We ran DFT (r2SCAN) on Ta5Zr (Cmmm, No. 65) and found that its electronic DOS in a window of about ±0.2 eV centered on the Fermi energy is 1.418 states/eV per atom. When PtCu2Al (P4/mmm, No. 123) is calculated with MS2, the electronic DOS in a window of about ±0.2 eV centered on the Fermi energy is 0.392 states/eV per atom and the mean magnitude of the group velocity on the Fermi surface is 6.530 10⁵ m/s. When Ta3Rh5 (Cmmm, No. 65) ((001) biaxial strain, ε = -0.8%) is calculated with WC, the electronic DOS in a window of about ±0.2 eV centered on the Fermi energy is 0.813 states/eV per atom. We ran hybrid DFT (HSE06) on TaMo2N3 (Amm2, No. 38) (constrained to the TaNb2N3 lattice) and found that its electronic DOS in a window of about ±0.2 eV centered on the Fermi energy is 0.456 states/eV per atom. We ran DFT (LDA) on TiNi2Cu (I-4m2, No. 119) and found that its electronic DOS in a window of about ±0.2 eV centered on the Fermi energy is 0.351 states/eV per atom and its mean magnitude of the group velocity on the Fermi surface is 4.326 10⁵ m/s. We ran hybrid DFT (HSE06) on NiSnIn (Imma, No. 74) and found that its electronic DOS in a window of about ±0.2 eV centered on the Fermi energy is 0.325 states/eV per atom. We ran hybrid DFT (HSE06) on BaMgPd2Zn (I-4m2, No. 119) and found that its electronic DOS in a window of about ±0.2 eV centered on the Fermi energy is 0.251 states/eV per atom. When Sc3ZnGa2 (P4/mmm) is calculated with DFT (r2SCAN), the electronic DOS in a window of about ±0.2 eV centered on the Fermi energy is 0.489 states/eV per atom.